DFT results

| Compound | Space group | System | Method | Remark | Result |
|---|---|---|---|---|---|
| reaction Al(iPr-amd)Cl* → AlCl* + iPr-amd* on Al/Ni-terminated NiAl(110) | - | iPr-amd: N,N'-diisopropylacetamidinate | harmonic transition-state theory on optB88-vdW//rev-vdW-DF2 | the same calculation in rev-vdW-DF2 missed its lab check on barriers; the saddle has no imaginary mode on a rigid slab; DFT didn't follow the whole path | log10 of the forward rate constant in s⁻¹ (200 °C) 0.1; log10 of the forward rate constant in s⁻¹ (300 °C) 2.0; log10 of the forward rate constant in s⁻¹ (400 °C) 3.3; log10 of the backward rate constant in s⁻¹ (300 °C, per site at unit coverages) 7.9 |
| orthorhombic ZrP₂ | No. 62 | r2SCAN-relaxed structure, b < a < c | LAK | - | ballistic conductance per area (across the (001) plane) 0.0866 ×10¹⁵ S/m²; ballistic conductance per area (across the (100) plane) 0.174 ×10¹⁵ S/m²; ballistic conductance per area (across the (010) plane) 0.144 ×10¹⁵ S/m²; ballistic conductance per area (across the (110) plane) 0.157 ×10¹⁵ S/m²; ballistic conductance per area (across the (101) plane) 0.153 ×10¹⁵ S/m²; ballistic conductance per area (across the (011) plane) 0.142 ×10¹⁵ S/m² |
| SiH₃* → SiH₂* + H* on the Si-terminated NbSi₂(101̄2) surface | - | - | RPBE//rev-vdW-DF2 | - | activation barrier from the adsorbed reactant 0.17 eV |
| α-cristobalite SiO₂(101) slab with single (Q3) silanols at a coverage of 4.9 nm⁻² | - | surface O atom (bonded to Si, and to Mg of the adsorbate; 0.3 Å below the adsorbate-free surface's top heavy atom) beside the adsorbed product of the step Mg-O-H* + Hf(NMe2)4 → Mg-O-Hf(NMe2)3* + HNMe2 (earlier: MgCp2 binds at O-H and loses Cp as CpH, then H2O replaces the grafted group's Cp with OH, releasing CpH), surface concentration Γ = 0.61 nm⁻² | HSE06 ΔSCF on r2SCAN+rVV10 geometries | its lab check passed, but had no case like this; the product may have lower forms | core-level O 1s binding energy (from the vacuum level of the adsorbate-free surface, calibrated to one measured line) 535.73 eV; core-level O 1s binding-energy shift (relative to the substrate's own line) -2.23 eV |